DFT results

[r2SCAN+rVV10] Pm-3m Ba3SnO(100) on I4/mmm Ba2HfS4(001) (remark: this method failed a lab check: work of separation): work of separation = 0.808 J/m²
[r2SCAN+rVV10] Im-3m Li(110) on I4/mmm ZrH2(101): work of separation = 1.41 J/m², shortest distance across = 1.86 Å, contact potential = -0.531 eV
[r2SCAN meta-GGA] bcc V: energy given off on taking up solid Mg = 0.00 eV per Mg atom, mass that the first step takes up as Mg = 0.0 %
[r2SCAN+rVV10] RbBr (110) on top of Gd2Ti2O7 (110), fit 2: work of separation = 0.523 J/m², shortest distance across = 2.88 Å, interface dipole = -0.136 eV